Q: What does r²SCAN+SOC give for Pb(In) in WIr2In [P4/mmm, no. 123] (1/8 substitution)?
A: The substitution energy E_sub is 1.8 eV.

Task: estimate the r2SCAN result for Rh(Ir) (site 1 of 2) in NbWIr3Co3 [Amm2, no. 38] (1/12 substitution).
Answer: substitution energy E_sub 0.2 eV

Q: What does r2SCAN give for Be(S) (site 1 of 3) in Cu2C3S3 [P-1, no. 2] (1/12 substitution)?
A: The substitution energy E_sub is 2.0 eV.

Task: estimate the r2SCAN result for N substituting for O in PuO2 [Fm-3m] (1 in 16) (remark: doubtful: it includes the strain energy of another functional's geometry).
Answer: substitution energy E_sub 2.5 eV

Task: estimate the PBEsol result for Pd(Ir) in Y4IrIn [F-43m, no. 216] (1/4 substitution).
Answer: substitution energy E_sub 0.2 eV

Task: estimate the LDA result for As substituting for N (next to 2 Al and 2 Ga) in Ga2Al2NP3 [Pm] (1 in 4) (remark: doubtful: it includes the strain energy of another functional's geometry).
Answer: substitution energy E_sub 0.4 eV

Q: What does r²SCAN+D3(BJ) give for Rh(Hf) in HfS3 [P21/m, no. 11] (1/8 substitution)?
A: The substitution energy E_sub is 5.7 eV.

Q: What does r2SCAN give for Mn(Fe) (next to 2 Al and 12 Fe) in Fe3Al [P4/mmm, no. 123] (1/24 substitution)?
A: The substitution energy E_sub is 0.4 eV.

Q: What does PBEsol give for Mo(Sc) (14-fold site) in Sc5Ge3 [Fmmm, no. 69] (1/20 substitution)?
A: The substitution energy E_sub is 0.8 eV.

Q: What does SevenNet-0 (machine-learned potential) give for In(Zn) in Cu2ZnGaTe4 [I-42m, no. 121] (1/4 substitution)?
A: The substitution energy E_sub is 0.0 eV.

Task: estimate the r2SCAN result for Pt(Zn) in perovskite ZnGeO3 [Pnma, no. 62] (1/8 substitution).
Answer: substitution energy E_sub 5.1 eV

Q: What does PBEsol give for Hf(Ta) in Ta2Nb2CrC5 [R-3m, no. 166] (1/8 substitution)?
A: The substitution energy E_sub is -0.7 eV.

Q: What does r²SCAN+rVV10 give for Ru(Cd) in rock-salt CdS (1/27 substitution) (remark: doubtful)?
A: The substitution energy E_sub is 1.7 eV.

Task: estimate the optB88-vdW result for Ru(Fe) (site 3 of 5) in Fe5Co3Pt8 [Pm, no. 6] (1/10 substitution) (remark: doubtful: it includes the strain energy of another functional's geometry).
Answer: substitution energy E_sub 0.8 eV

Task: estimate the PBEsol result for Ag substituting for Hg (site 2 of 2) in BeHg3Te4 [Amm2] (1 in 12).
Answer: substitution energy E_sub 0.4 eV

Task: estimate the PBEsol result for As(Si) in C40 WSi2 (1/18 substitution).
Answer: substitution energy E_sub 1.8 eV

Task: estimate the r²SCAN+SOC result for C(B) in Sc2Rh5AlB2 [P4/mbm, no. 127] (1/8 substitution).
Answer: substitution energy E_sub 2.0 eV

Q: What does rMS-RPBEl give for B(C) (site 2 of 2) in Si8C7Ge [F-43m, no. 216] (1/28 substitution) (remark: doubtful: it includes the strain energy of another functional's geometry)?
A: The substitution energy E_sub is 0.8 eV.

Task: estimate the PBEsol result for Ga(Al) in MnIr3Al2 [P-3m1, no. 164] (1/12 substitution).
Answer: substitution energy E_sub 1.0 eV

Q: What does r²SCAN+SOC give for Pb(Hf) (3-fold site) in Sc2Hf3N4 [P-3m1, no. 164] (1/12 substitution) (remark: doubtful: it includes the strain energy of another functional's geometry)?
A: The substitution energy E_sub is 3.3 eV.

Q: What does HSE06 give for Sn(Ga) (site 2 of 3) in Ba2Pt3PdGa4 [C222, no. 21] (1/12 substitution)?
A: The substitution energy E_sub is 0.1 eV.

Task: estimate the r²SCAN+D3(BJ)-ATM result for Ru(In) (site 4 of 4) in In6P5As [Pmm2, no. 25] (1/12 substitution) (remark: doubtful: it includes the strain energy of another functional's geometry).
Answer: substitution energy E_sub 1.8 eV

Q: What does r2SCAN give for Na(Nb) in Nb3Te4 [P63/m, no. 176] (1/18 substitution)?
A: The substitution energy E_sub is 0.3 eV.

Task: estimate the HSE06 result for Bi(Sb) (next to 6 Te) in GeSb4STe6 [P-3m1, no. 164] (1/12 substitution) (remark: doubtful: it includes the strain energy of another functional's geometry).
Answer: substitution energy E_sub -0.3 eV